SnSbTeSe₂ (P2₁/m, #11) by r2SCAN+rVV10 => stiffness coefficient c11 30.9 GPa, stiffness coefficient c12 10.4 GPa, stiffness coefficient c13 14.4 GPa, stiffness coefficient c22 71.0 GPa, stiffness coefficient c23 18.1 GPa, stiffness coefficient c33 51.1 GPa